Calculated properties

With DD-PBE0 on HSE06 geometries, we obtain for the germanium–oxygen complex (Ge_{Si}–O_{i}) in low quartz (SiO2) (charge -1, spin 1/2, about C1 symmetry, nucleus: Ge with 5 O at 1.76 to 1.91 Å, part of the defect, 1.91 Å from the atom with the most spin) (remark: the isotropic part lacks core polarization) an a_iso(⁷³Ge) of 50.7 MHz and an anisotropic ⁷³Ge hyperfine coupling constant b (A∥ = a + 2b) of 1.61 MHz.

Calculations on a nitrogen dopant on a silicon site (N_{Si}) in zinc-blende SiGe (an ordered alloy, charge 0, spin 1/2, about Td symmetry, nucleus: Ge with 4 Si at 2.40 Å, 5.71 Å from the atom with the most spin, mean of 12 alike) with DD-PBE0 on HSE06 geometries (remark: the isotropic part lacks core polarization) yield an a_iso(⁷³Ge) of -1.47 MHz and an anisotropic ⁷³Ge hyperfine coupling constant b (A∥ = a + 2b) of -0.01 MHz.

With r2SCAN on HSE06 geometries, we obtain for the divacancy (V_{Ge}–V_{Ge}) in diamond-cubic Ge (at the measured lattice, charge -2, spin 1, about C2h symmetry, nucleus: Ge with 4 Ge at 2.45 to 2.46 Å, 6.19 Å from the atom with the most spin, mean of 4 alike) (remark: the ground state is unsure; probably depends on the cell's size; the isotropic part lacks core polarization) an a_iso(⁷³Ge) of -5.16 MHz and an anisotropic ⁷³Ge hyperfine coupling constant b (A∥ = a + 2b) of -0.41 MHz.

With HSE06 hybrid DFT, we obtain for a vacancy on the germanium sublattice (V_{Ge}) in rutile GeO2 (P4_2/mnm) (charge -1, spin 1/2, about Cs symmetry, nucleus: Ge with 6 O at 1.73 to 2.03 Å, 2.86 Å from the atom with the most spin) (remark: the state is in doubt; the isotropic part lacks core polarization) an a_iso(⁷³Ge) of 3.52 MHz and an anisotropic ⁷³Ge hyperfine coupling constant b (A∥ = a + 2b) of 0.13 MHz.

Calculations on the germanium–silicon complex (Ge_{Si}–Si_{i}) in Si-I (charge +1, spin 1/2, about Cs symmetry, nucleus: Ge with 4 Si at 2.39 to 2.43 Å, part of the defect, 3.09 Å from the atom with the most spin) with HSE06 hybrid DFT (remark: this charge is never the stable one; the isotropic part lacks core polarization) yield an a_iso(⁷³Ge) of -9.57 MHz and an anisotropic ⁷³Ge hyperfine coupling constant b (A∥ = a + 2b) of -0.61 MHz.